DFT results

| Compound | Symmetry | Case | Functional | Remark | Result |
|---|---|---|---|---|---|
| TiSi | Pnma | Pt on Si's site, rich limits set by the pure elements or spontaneous vacancies, ignoring other compounds | r²SCAN | not checked against measurements | dissolution energy of Pt from bulk Pt (Ti-rich) -1.23 eV; dissolution energy of Pt from bulk Pt (Si-rich) 0.38 eV |
| Fe | Im-3m, #229 | decohesion at a (100) layer of antimony atoms substituting for iron, Sb areal density 3.22 nm⁻², i.e. 1 per 4 in-plane primitive cells, uncharged cell, interlayer spacing 1.39 Å at the cut | GGA-PBEsol | - | unrelaxed E_sep (opening δ = 0.25 Å) 0.343 J/m²; unrelaxed E_sep (opening δ = 0.45 Å) 0.919 J/m²; unrelaxed E_sep (opening δ = 0.59 Å) 1.380 J/m²; unrelaxed E_sep (opening δ = 0.65 Å) 1.580 J/m²; unrelaxed E_sep (opening δ = 0.9 Å) 2.367 J/m²; unrelaxed E_sep (opening δ = 1.4 Å) 3.478 J/m² |
| amorphous In-Ga-Zn oxide (In:Ga:Zn = 3:2:1) | - | O atom (bonded to 3 In and 1 Zn; 3.34 Å from the defect) at an O vacancy holding one H (charge -1; as H on metal; the missing O was bonded to 1 In, 1 Ga and 2 Zn; nearest metals Ga at 1.8 Å, Zn at 2.1 Å, In at 2.4 Å, Zn at 2.7 Å and Ga at 3.2 Å) | HSE06 on r²SCAN geometries | such values missed their lab check; a learned potential made the glass; it may ionize in a larger cell; metals trap two of the electrons, and in HSE06 such forms are almost never as stable as charge +1 | ¹⁷O quadrupole coupling constant (C_Q) -1.71 MHz |
| amorphous InGaZnO_x (In/Ga/Zn molar ratio 5/1/3) | - | O atom (bonded to 2 In and 2 Zn; 3.73 Å from the defect) at interstitial H (charge -1; as a hydroxyl; nearest metals Zn at 2.5 Å, Zn at 2.8 Å, In at 2.8 Å, In at 2.8 Å and Zn at 2.8 Å) | LAK on r²SCAN geometries | such values missed their lab check; a learned potential made the glass; it may ionize in a larger cell; metals trap two of the electrons, and in HSE06 such forms are almost never as stable as charge +1; includes a lasting rearrangement of the glass | ¹⁷O quadrupole coupling constant (C_Q) -2.41 MHz |
| bilayer of GaSe-type GaInTe2 (Te-In-Ga-Te from the bottom) on GaSe-type GaInTe2 (Te-Ga-In-Te from the bottom) sliding from AbbA BccB to AbbA CaaC stacking | - | stacking listed bottom to top, anions in uppercase | optB86b-vdW | not checked against measurements; sensitive to the choice of valence shells | interlayer binding energy Eb 18.60 meV/Å²; interlayer sliding barrier 21.63 meV per unit cell; activation energy per unit area for layer sliding 1.421 meV/Å²; peak shear stress between the layers 300 MPa |
| interstitial H near the interface of SiO2 on relaxed Si0.75Ge0.25(001) | - | d = 8.6 Å from interface 1 into Si₀.₇₅Ge₀.₂₅, q = +1: 2 Si neighbours, q = -1: 1 Si neighbours | HSE06 | one site in one model; this method missed its lab check | Fermi contact coupling of 29Si at the atom carrying the most spin, charge state 0 -158.1 MHz |
| α-quartz SiO2(10-10) with 7.6 vicinal silanols per nm² | - | etch step (*O)3Si(OH) + HF(g) + H2O(g) → (*O)2SiF(OH) + *OH + H2O(g) (HF breaking the Si-O back bond, with H2O as the proton's relay), 1.31 nm² cell | r²SCAN+rVV10 | - | vacuum-aligned HOMO level of the starting slab -8.50 eV; lowest unoccupied orbital energy of the initial slab on the absolute vacuum scale -2.06 eV; μ⊥(TS) − μ⊥(initial surface) per cell, positive toward the vacuum 0.36 e Å |
| cuprite (Cu₂O) | - | Cl(O)-Hᵢ complex, charge -2, atom: O with 5 Cu at 1.86 to 2.34 Å, part of the defect | r²SCAN ΔSCF | such values missed their lab check | O 1s core-level shift relative to the perfect crystal -2.54 eV; O 1s BE shift due to initial-state effects, relative to the perfect lattice -2.33 eV; final-state term of the O 1s CLS (referenced to the defect-free bulk) -0.21 eV |
| GeSe glass | - | one N2 molecule, at one cell's bottleneck, in a ring of 8 Ge and 7 Se atoms, centred 2.31 Å from the nearest atom of the undisturbed glass, closest contact N to Ge 2.74 Å | r²SCAN on r²SCAN+rVV10 geometries | not checked against measurements; a learned potential made the glass; bonds of the glass change; a lower path may be missing | permeation barrier (highest point on the lowest-barrier path through the glass, relative to the free gas) 2.11 eV; migration barrier from the lowest-energy site to the highest saddle point on the most favorable path through the glass 1.44 eV |
| elementary step SiH₃Cl* → SiH₂Cl* + H* on TaSi₂(10-12) (Si termination) with CH₃O pre-adsorbed at 7.9 per nm² | - | 1.53 nm² of surface per periodic cell | r²SCAN+rVV10//rev-vdW-DF2 | the same calculation in rev-vdW-DF2 missed its lab check on clean surfaces' barriers; the layer has a lower arrangement that the search missed; the saddle has no imaginary mode on a rigid slab; the surface itself rearranges; the search may have missed a lower arrangement of the layer; may include a further rebuilding of the surface; the saddle is mainly another motion than the bond's breaking | difference in gas-referenced transition-state energy between the covered and clean surfaces (covered − clean) 0.54 eV |
| Mo₂C | Pbcn, #60 | ζ-Fe₂N-type, axis choice a < c < b, pulled along [010] under uniaxial-stress conditions | RPBE | past the first instability in r2SCAN | tensile stress (true) at 12.5% extension 30.3 GPa; tensile stress (true) at 15% extension 32.2 GPa; tensile stress (true) at 17.5% extension 32.6 GPa; tensile stress (true) at 20% extension 32.3 GPa; tensile stress (true) at 22.5% extension 32.3 GPa; tensile stress (true) at 25% extension 32.3 GPa |
| Ta₂AlC | P6₃/mmc, #194 | Rh(Ta) center | r²SCAN | not checked against measurements | heat of solution of rhodium (references: bulk Rh and bulk Ta) 1.60 eV |
| InGaZnO₄ in the R3m structure with 11.1% Sc occupancy of the In positions (dopant density 1.4×10²¹ cm⁻³) | - | Ga and Zn on separate crystal planes, periodically arranged neutral dopants, cell fixed to the undoped r2SCAN one, spin-orbit interaction omitted | HSE06 on r²SCAN geometries | not checked against measurements | mean height above the valence-band top of the Sc d level resonant with the conduction band 6.59 eV; E_bottom(Sc d level in CB) − EV 6.34 eV; upper edge of the scandium d resonance in the conduction band with respect to the valence-band maximum 6.95 eV; fractional occupancy f of the Sc d resonance in the conduction band 0.0 %; proportion of the scandium d level in the conduction band residing on scandium 55 % |
| Pca2_1 Hf₀.₅Zr₀.₅O₂ (001) slab in vacuum (6 cation layers) | - | c polar axis, Hf and Zr ordered in alternate planes, 1×2 lateral cell, 2 pairs of OH⁻ (positive face) and H⁺ (negative face), 1 Sr at Hf sites plus 1 O vacancy per 53 Å² cell, dopants in the innermost layers | r²SCAN+rVV10 | not checked against measurements; the doped film is only metastable | dopant-induced mean bond-vector change of cation layer 1 (layers counted from the polarization's positive face) 0.48 Å; dopant-induced mean bond-vector change of cation layer 2 (layers counted from the polarization's positive face) 0.42 Å; dopant-induced mean bond-vector change of cation layer 3 (layers counted from the polarization's positive face) 0.32 Å; dopant-induced mean bond-vector change of cation layer 4 (layers counted from the polarization's positive face) 0.14 Å; dopant-induced mean bond-vector change of cation layer 5 (layers counted from the polarization's positive face) 0.08 Å; dopant-induced mean bond-vector change of cation layer 6 (layers counted from the polarization's positive face) 0.04 Å |
| cubic In₂O₃ | - | Ir(In) center, In site, CN = 6 (O), d_avg = 2.18 Å, M = 3 μB (q = +3), 2 μB (q = +2) | r²SCAN | one charge would lose its carrier to a band; from an extrapolated curve; such barriers missed their lab check, and real ones can be far lower | classical activation energy for electron capture at charge +3, from the CC diagram 0.76 eV |
| bare wurtzite ZnO(10-10) surface | - | surface Zn atom (bonded to 4 O; 1.1 Å below the adsorbate-free surface's top heavy atom) beside the adsorbed product of the step AlMe2* → AlMe* + Me* (earlier: AlMe3 monomer dissociates at its bond to Me), adsorption density 0.75 nm⁻² | HSE06 ΔSCF on r²SCAN+rVV10 geometries | its lab check passed, but had no case like this; the product may have lower forms | Zn 2p3/2 core-level shift with respect to the substrate line 0.36 eV |
| indium gallium oxide (amorphous, 3 In per 1 Ga) | - | O atom (neighbours Ga at 1.85 Å (which has 4 O), In at 2.14 Å (5 O), In at 2.18 Å (5 O); 2.61 Å from the defect) at an O vacancy (charge 0; the missing O was bonded to 3 In and 1 Ga; nearest metals In at 1.5 Å, In at 2.4 Å, Ga at 2.5 Å, In at 2.6 Å and In at 2.8 Å) | LAK with a full core hole on r²SCAN geometries | such values missed their lab check; a learned potential made the glass; it may ionize in a larger cell; includes a lasting rearrangement of the glass | oxygen K-edge absorption threshold shift ΔE relative to the same atom in the absence of the defect -0.04 eV; O K-edge NEXAFS centroid shift referenced to the same atom without the defect -0.03 eV |
| a-Si₃N₄ with 4.3 NH₂/nm² and 4.3 NH/nm² | - | C atom (in C11H20O2; bonded to O and 2 C, and to N of the surface) of reacted 2,2,6,6-tetramethyl-3,5-heptanedione (enol) (inserted into a surface Si-N bond), adsorption density 0.43 nm⁻² | HSE06 ΔSCF on r²SCAN+rVV10 geometries | its lab check passed, but had no case like this; one small patch, and a learned potential made the glass; the surface is metastable, as it has a lower form; other products may be lower | EB(C 1s) (adsorbate-free surface E_vac = 0, calibrated to one experimental line) 291.32 eV |
| bare, unpassivated (100) MgO | - | surface Mg atom (bonded to H and 5 O; level with the adsorbate-free surface's top heavy atom) beside intact adsorbed SiH2(NEt2)2, adsorption density 0.57 nm⁻² | PBEsol ΔSCF on r²SCAN+rVV10 geometries | its lab check passed, but had no case like this | Mg 2p3/2 core-level shift with respect to the substrate line 0.52 eV |
| indium zinc oxide (amorphous, 1 In per 1 Zn) | - | O atom (bonded to 1 In and 3 Zn; 2.88 Å from the defect) at an O vacancy holding two H (charge 0; as two H on metals; the missing O was bonded to 3 In; nearest metals In at 1.9 Å, In at 2.3 Å, In at 2.4 Å, Zn at 3.2 Å and Zn at 3.3 Å) | r²SCAN | such values missed their lab check; a learned potential made the glass; includes a lasting rearrangement of the glass | ¹⁷O quadrupole coupling constant (C_Q) 1.29 MHz; EFG tensor asymmetry 0.49 |
| Al₃Hf | I4/mmm, #139 | Cᵢ-V(Hf) complex, Al3Ti-type structure | RPBE | not checked against measurements; probably only metastable against splitting into two defects | E_f − E_f,min for C sites, Al-rich limit bounded by zero native defect formation energy 0.65 eV; E_f − E_f,min for C sites, Hf-rich limit bounded by zero native defect formation energy 2.81 eV; defect formation energy relative to the lowest-energy C site, with chemical potentials halfway between their extremes 1.73 eV |
| short-circuited TiN(111)/Hf₀.₅Zr₀.₅O₂(001)/TiN(111) capacitor with a polar Pca2_1 film and Ti-terminated electrodes | - | 8 cation planes thick, ordered alloy, rock-salt TiN strained to fit the film, abrupt single-domain model, polarization counted from cubic fluorite, polarized from bottom to top, with one added H atom between cation planes 6 and 7 from the bottom, one per 79 Å², neutral cell | RPBE on r²SCAN+rVV10 geometries | not checked against measurements; the film became distorted at an interface | formation energy of the inserted hydrogen atom relative to H₂ at 0 K, uncorrected 0.05 eV |
| H₂ on the (211) surface of iridium precovered with 14.6 fluorine atoms per nm² | - | 1.09 nm² of surface per periodic cell | rev-vdW-DF2 | this method missed its lab check on clean surfaces; the layer has a lower arrangement that the search missed | adsorption energy (negative values indicate binding) -0.06 eV |
| aqueous Ti–N bond cleavage by H2O in TiF₃-NH₂ (oxidized Ti nitride surface cluster) | - | hydrolysis in pure water, 3 additional explicit water molecules | r²SCAN-D4/SMD//B3LYP-D4 | this method missed its lab check; includes the metal's uptake of water; the metal may hold too few waters | relative Gibbs energy of the pre-reactive complex (25 °C, separated reactants as zero) -110.9 kJ mol⁻¹; free energy change from the separate reactants to the Ti-N bond-breaking transition state at 25 °C -64.9 kJ mol⁻¹; relative Gibbs energy of the post-reaction complex (25 °C, separated reactants as zero) -113.1 kJ mol⁻¹ |